Computed values

A Ni-for-In substitution (NiIn) in bixbyite In2O3 (on the In site with 6 O neighbours at a mean 2.18 Å, net spin 0 μB at charge +1 and 1 μB at charge 0) was studied in HSE06, where its mass-weighted displacement ΔQ between the charge states (+1/0) equals 2.25 amu^½ Å and its largest displacement of an atom between the charge states (+1/0) equals 0.26 Å. Within r2SCAN+rVV10, a Hf atom (in Cl3HfMgO; bonded to O and 3 Cl) of the adsorbed product of the step Mg-O-H* + HfCl4 → Mg-O-HfCl3* + HCl (earlier: MgCp2 binds at O-H and loses Cp as CpH, then H2O replaces the grafted group's Cp with OH, releasing CpH) on α-cristobalite SiO2(101) with 4.9 Q³ silanols/nm² (coverage 0.61 per nm²) (remark: the product may have lower forms) is found to have a bond length Hf-O of 1.82 Å, a shortest bond length Hf-Cl of 2.33 Å, a longest bond length Hf-Cl of 2.38 Å and a height above the adsorbate-free surface's top heavy atom of 2.7 Å. Within ωB97M-V//ωB97X-D3(BJ), the gas-phase ion-pair formation e⁻ + AsH(NMe2) → As(NMe2)⁺ + H⁻ + e⁻ (remark: not checked against measurements) is found to have a thermochemical threshold energy at 0 K of 8.98 eV. Within r2SCAN, an O atom (bonded to 2 In and 1 Ga; 3.04 Å from the defect) at interstitial H (charge -1; as a hydroxyl; nearest metals Ga at 2.3 Å, Ga at 2.8 Å, In at 3.3 Å, In at 3.3 Å and In at 3.6 Å) in non-crystalline InGaZnO4 formed by cooling at 270 kelvin per picosecond (remark: such values missed their lab check; a learned potential made the glass; metals trap two of the electrons, and in HSE06 such forms are almost never as stable as charge +1) is found to have a quadrupole coupling C_Q of ¹⁷O of 4.60 MHz and a field-gradient asymmetry η of 0.34. Within ωB97M-V/SMD//B3LYP-D4 with 12 explicit outer waters, the aqueous ligand substitution [Si(OH)4] + C6H6O3 → [Si(C6H5O3)(OH)3] + H2O (ligand, in any protonation state: maltolate) (remark: not checked against measurements, and ωB97M-V/SMD's mean absolute error on binding constants is 1.8 log units) is found to have a log10 of the equilibrium constant at 25 °C of -1.8 and a standard Gibbs energy of reaction at 25 °C of 10.1 kJ/mol. the reaction NH3* + Cl* → NH2* + HCl* on Al-terminated Al3Ti(110) was studied in r2SCAN+rVV10//rev-vdW-DF2 (remark: not checked against measurements), where its reaction energy (each species adsorbed separately) equals 1.01 eV. polar orthorhombic (Pca21) ZrO2 with Y on 6.25% of the cation sites and compensating vacancies on 1.56% of the O sites ((001) film at -1% biaxial strain, one quasi-random Zr30Y2O63 cell, uniform polarization reversal through the tetragonal structure) was studied in r2SCAN+rVV10 (remark: this method missed its lab check; real films switch at far lower fields), where its intrinsic coercive field from the path's steepest slope (forward) equals 7.5 MV/cm and its intrinsic coercive field from the path's steepest slope (backward) equals 5.3 MV/cm. a Pbcn Hf0.5Zr0.5O2 (011) slab in vacuum (8 cation layers) (indexed on a 4.9 × 5.7 × 5.2 Å cell, Hf and Zr in alternate planes, bare) was studied in PBEsol on r2SCAN+rVV10 geometries (remark: not checked against measurements), where its surface energy (mean of both faces) equals 1.58 J/m², its energy relative to the bulk monoclinic (P21/c) phase equals 618.3 meV per cation, its energy of the crystal that it was cut from relative to the bulk monoclinic (P21/c) phase equals 146.2 meV per cation and its magnitude of the difference between its faces' vacuum levels equals 0.27 eV.